Calculated properties

Crystal	Theory	Remark	Substitutional phosphorus energy relative to the most stable phosphorus state there [eV]	Energy of the P–vacancy complex on Ru sites above the most stable P configuration there [eV]	Energy penalty for P as an interstitial or interstitialcy relative to its most stable state there [eV]
P transport along the (11-21)/[1-100] symmetric tilt grain boundary in hexagonal close-packed Ru	r2SCAN	this method missed its lab check	0.00	1.45	2.66